DFT results

Compound  System  Theory  Remark  Distance between the two bonded oxygen atoms [angstrom]  Highest harmonic wavenumber of the defect with the host atoms frozen [cm⁻¹]  Mean q_Bader of that O [e]
interstitial O2 in low-density a-InGaZnO4 (5.53 g/cm³)  charge -2, as a peroxide ion, with O bonded to Ga at 2.00 Å, Ga at 2.12 Å, and O bonded to Ga at 2.02 Å, In at 2.21 Å  DFT (r2SCAN)  a learned potential made the glass  1.496  834  -0.73